Calculations on gaseous CH2FCH=CH2 (name: 3-fluoropropene) with binary-encounter-Bethe (BEB) theory on G0W0 levels//ωB97X-D3(BJ) (remark: not checked against measurements) yield an electron-impact TICS at 100 eV of 8.56 Å², an electron-impact TICS at 200 eV of 7.09 Å², an electron-impact TICS at 500 eV of 4.31 Å² and an electron-impact TICS at 1000 eV of 2.65 Å².

With binary-encounter-Bethe (BEB) theory on G0W0 levels//ωB97X-D3(BJ), we obtain for gaseous PtOF2 (name: difluorooxoplatinum) (remark: not checked against measurements) an electron-impact TICS at 100 eV of 9.29 Å², an electron-impact TICS at 200 eV of 8.25 Å², an electron-impact TICS at 500 eV of 5.33 Å² and an electron-impact TICS at 1000 eV of 3.37 Å².

With binary-encounter-Bethe (BEB) theory on G0W0 levels//ωB97X-D3(BJ), we obtain for gaseous AlMe2Cl (name: chlorodimethylaluminium (DMAC)) (remark: not checked against measurements) an electron-impact TICS at 100 eV of 12.3 Å², an electron-impact TICS at 200 eV of 9.39 Å², an electron-impact TICS at 500 eV of 5.33 Å² and an electron-impact TICS at 1000 eV of 3.19 Å².

Calculations on gaseous GeH3Cl (name: chlorogermane) with binary-encounter-Bethe (BEB) theory on G0W0 levels//ωB97X-D3(BJ) (remark: not checked against measurements) yield an electron-impact TICS at 100 eV of 7.64 Å², an electron-impact TICS at 200 eV of 5.71 Å², an electron-impact TICS at 500 eV of 3.18 Å² and an electron-impact TICS at 1000 eV of 1.89 Å².

With binary-encounter-Bethe (BEB) theory on G0W0 levels//ωB97X-D3(BJ), we obtain for gaseous PH(CF3) (name: hydrido(trifluoromethyl)phosphorus) (remark: not checked against measurements) an electron-impact TICS at 100 eV of 8.48 Å², an electron-impact TICS at 200 eV of 7.36 Å², an electron-impact TICS at 500 eV of 4.67 Å² and an electron-impact TICS at 1000 eV of 2.93 Å².

Calculations on gaseous SnO2 (name: tin dioxide) with binary-encounter-Bethe (BEB) theory on G0W0 levels//ωB97X-D3(BJ) (remark: not checked against measurements) yield an electron-impact TICS at 100 eV of 7.07 Å², an electron-impact TICS at 200 eV of 5.77 Å², an electron-impact TICS at 500 eV of 3.47 Å² and an electron-impact TICS at 1000 eV of 2.13 Å².

Calculations on gaseous OsOF4 (name: tetrafluorooxoosmium) with binary-encounter-Bethe (BEB) theory on G0W0 levels//ωB97X-D3(BJ) (remark: not checked against measurements) yield an electron-impact TICS at 100 eV of 10.5 Å², an electron-impact TICS at 200 eV of 9.66 Å², an electron-impact TICS at 500 eV of 6.39 Å² and an electron-impact TICS at 1000 eV of 4.07 Å².

With binary-encounter-Bethe (BEB) theory on Hartree-Fock orbitals with an ωB97M-V threshold, we obtain for gaseous CrO2Et2 (name: diethyldioxochromium) (remark: not checked against measurements; its ionization threshold is unsure) an electron-impact TICS at 100 eV of 15.8 Å², an electron-impact TICS at 200 eV of 13.3 Å², an electron-impact TICS at 500 eV of 8.12 Å² and an electron-impact TICS at 1000 eV of 5.01 Å².

Calculations on gaseous AlOCl (name: chlorooxoaluminium) with binary-encounter-Bethe (BEB) theory on G0W0 levels//ωB97X-D3(BJ) (remark: not checked against measurements) yield an electron-impact TICS at 100 eV of 7.71 Å², an electron-impact TICS at 200 eV of 6.08 Å², an electron-impact TICS at 500 eV of 3.55 Å² and an electron-impact TICS at 1000 eV of 2.14 Å².

With binary-encounter-Bethe (BEB) theory on G0W0 levels//ωB97X-D3(BJ), we obtain for gaseous Nb(tBu)F4 (name: (tert-butyl)tetrafluoroniobium) (remark: not checked against measurements) an electron-impact TICS at 100 eV of 19.6 Å², an electron-impact TICS at 200 eV of 16.7 Å², an electron-impact TICS at 500 eV of 10.4 Å² and an electron-impact TICS at 1000 eV of 6.47 Å².

With binary-encounter-Bethe (BEB) theory on G0W0 levels//ωB97X-D3(BJ), we obtain for gaseous ZrOBr2 (name: dibromooxozirconium) (remark: not checked against measurements) an electron-impact TICS at 100 eV of 13.6 Å², an electron-impact TICS at 200 eV of 10.6 Å², an electron-impact TICS at 500 eV of 6.13 Å² and an electron-impact TICS at 1000 eV of 3.69 Å².

Calculations on gaseous P(CF3)2 (name: bis(trifluoromethyl)phosphorus) with binary-encounter-Bethe (BEB) theory on G0W0 levels//ωB97X-D3(BJ) (remark: not checked against measurements) yield an electron-impact TICS at 100 eV of 12.7 Å², an electron-impact TICS at 200 eV of 11.5 Å², an electron-impact TICS at 500 eV of 7.52 Å² and an electron-impact TICS at 1000 eV of 4.78 Å².

With binary-encounter-Bethe (BEB) theory on G0W0 levels//ωB97X-D3(BJ), we obtain for gaseous NO2 (name: nitrogen dioxide) (remark: not checked against measurements) an electron-impact TICS at 100 eV of 4.35 Å², an electron-impact TICS at 200 eV of 3.87 Å², an electron-impact TICS at 500 eV of 2.49 Å² and an electron-impact TICS at 1000 eV of 1.57 Å².

With binary-encounter-Bethe (BEB) theory on G0W0 levels//ωB97X-D3(BJ), we obtain for gaseous ScCl3(NCMe) (name: (acetonitrile)trichloroscandium) (remark: not checked against measurements) an electron-impact TICS at 100 eV of 19.7 Å², an electron-impact TICS at 200 eV of 15.4 Å², an electron-impact TICS at 500 eV of 8.92 Å² and an electron-impact TICS at 1000 eV of 5.38 Å².

With binary-encounter-Bethe (BEB) theory on G0W0 levels//ωB97X-D3(BJ), we obtain for gaseous LaCl3(thf) (name: trichloro(tetrahydrofuran)lanthanum) (remark: not checked against measurements) an electron-impact TICS at 100 eV of 26.9 Å², an electron-impact TICS at 200 eV of 21.0 Å², an electron-impact TICS at 500 eV of 12.2 Å² and an electron-impact TICS at 1000 eV of 7.33 Å².

Calculations on gaseous SF4Cl (name: chlorotetrafluorosulfur) with binary-encounter-Bethe (BEB) theory on G0W0 levels//ωB97X-D3(BJ) (remark: not checked against measurements) yield an electron-impact TICS at 100 eV of 10.5 Å², an electron-impact TICS at 200 eV of 9.22 Å², an electron-impact TICS at 500 eV of 5.91 Å² and an electron-impact TICS at 1000 eV of 3.71 Å².

With binary-encounter-Bethe (BEB) theory on G0W0 levels//ωB97X-D3(BJ), we obtain for gaseous SnH3(OSiMe3) (name: trihydrido(trimethylsiloxo)tin) (remark: not checked against measurements) an electron-impact TICS at 100 eV of 18.9 Å², an electron-impact TICS at 200 eV of 14.6 Å², an electron-impact TICS at 500 eV of 8.40 Å² and an electron-impact TICS at 1000 eV of 5.05 Å².

Calculations on gaseous MoCl5(NH2) (name: amidopentachloromolybdenum) with binary-encounter-Bethe (BEB) theory on G0W0 levels//ωB97X-D3(BJ) (remark: not checked against measurements) yield an electron-impact TICS at 100 eV of 24.3 Å², an electron-impact TICS at 200 eV of 18.9 Å², an electron-impact TICS at 500 eV of 10.9 Å² and an electron-impact TICS at 1000 eV of 6.53 Å².

Calculations on gaseous GaHBr2 (name: dibromohydridogallium) with binary-encounter-Bethe (BEB) theory on G0W0 levels//ωB97X-D3(BJ) (remark: not checked against measurements) yield an electron-impact TICS at 100 eV of 11.0 Å², an electron-impact TICS at 200 eV of 8.48 Å², an electron-impact TICS at 500 eV of 5.03 Å² and an electron-impact TICS at 1000 eV of 3.11 Å².

With binary-encounter-Bethe (BEB) theory on G0W0 levels//ωB97X-D3(BJ), we obtain for gaseous SiCl3(OSiH3) (name: trichloro(siloxy)silane) (remark: not checked against measurements) an electron-impact TICS at 100 eV of 17.1 Å², an electron-impact TICS at 200 eV of 13.3 Å², an electron-impact TICS at 500 eV of 7.68 Å² and an electron-impact TICS at 1000 eV of 4.61 Å².